Simulation summary

hexagonal ScRhAl in P-62m
functional: r2SCAN meta-GGA
hyperbolic spectral bandwidth Δ(ħω): 0.00 eV
mean interband ε″ (800–2500 nm): 48

tetragonal Ca2MgZn4In3 in P-4m2
functional: r2SCAN meta-GGA
volume-normalized absorption cross section of a small nanosphere in water (400–700 nm): 16 μm²/μm³
volume-normalized absorption cross section of a small nanosphere in water (700–1350 nm): 7.0 μm²/μm³

cubic CuRuO3 in Im-3
functional: r2SCAN meta-GGA
nearest-neighbour Cu–O distance: 1.90 angstrom
nearest-neighbour Ru–O distance: 1.98 angstrom

tetragonal MnSn2 in I4/mcm
functional: r2SCAN meta-GGA
remark: metallic, and in good metals electrons carry most of the heat
bulk modulus divided by modulus of rigidity: 1.65
longitudinal wave speed cL: 3.68 km s⁻¹
shear sound velocity: 2.13 km s⁻¹
Debye sound velocity vD: 2.37 km s⁻¹
Debye temperature: 253 K
minimum lattice thermal conductivity: 0.57 W m⁻¹ K⁻¹

rhombohedral Al2VO(BO3)2 in R32
functional: r²SCAN + SOC
m_orb(V) for M ∥ c: -0.020 Bohr magnetons
orbital magnetic moment of vanadium with spins along the a axis: -0.036 Bohr magnetons

tetragonal SrScPd in P4/nmm
functional: r2SCAN meta-GGA
volume-normalized absorption cross section of a small nanosphere in water (400–700 nm): 31 μm²/μm³
volume-normalized absorption cross section of a small nanosphere in water (700–1350 nm): 6.3 μm²/μm³

triclinic SrFe4O8 in P-1
functional: r²SCAN+U shifted to the HSE06 gap
principal refractive index at 589 nm (axis inclined 25° to c): 1.96
real part of the refractive index at 589 nm with the electric field 53° off the a axis: 2.33
principal refractive index at 589 nm (29° from b): 2.84

tetragonal Ni3IrGa4 in I4/mmm
functional: r2SCAN meta-GGA
shear modulus G: 53.6 GPa
Young's modulus E: 147 GPa
ν: 0.37
theoretical density: 10.7 g cm⁻³
K: 187 GPa
universal anisotropy index (5G_V/GR + KV/KR − 6): 2.3

monoclinic InGa3Bi in C2/m
functional: r2SCAN meta-GGA
⟨V_Bader⟩(In): 26.7 Å^3
⟨V_Bader⟩(Ga): 19.7 Å^3
⟨V_Bader⟩(Bi): 33.0 Å^3

monoclinic C10H22N2O in C2/c
functional: HSE06 hybrid DFT
calculated energy gap: 6.32 eV

monoclinic Zr2PtP in P21/m
functional: r2SCAN meta-GGA
N(EF) with SOC: 0.43 per eV per atom
cohesive energy including spin-orbit coupling: 6.22 eV per atom

Sr2Rh5Cu12 in R-3m
functional: r2SCAN meta-GGA
formation enthalpy: -0.07 eV per atom

orthorhombic La3Pd2In9 in Immm
functional: r2SCAN meta-GGA
ħω_p (intraband, unscreened): 3.13 eV
minimum unscreened plasma energy over polarizations: 2.30 eV
lowest plasmon energy: 11.75 eV
−Re(ε)/Im(ε) at a wavelength of 633 nm: 0.22
solar absorptance αs (opaque): 41 %
T_vis of a 10 nm film: 23 %

orthorhombic Rb2ZnH4 in Pnma
functional: r2SCAN meta-GGA
shear modulus G: 11.4 GPa
Young's modulus E: 27.9 GPa
ν: 0.23
theoretical density: 3.10 g cm⁻³
K: 17.1 GPa
universal anisotropy index (5G_V/GR + KV/KR − 6): 0.07

Mn3Pd12Cu in P4/mmm
functional: r2SCAN meta-GGA
magnetic moment: 0.00 Bohr magnetons per atom

orthorhombic ScPdAg in Cmcm
functional: r2SCAN meta-GGA
formation enthalpy: -0.55 eV per atom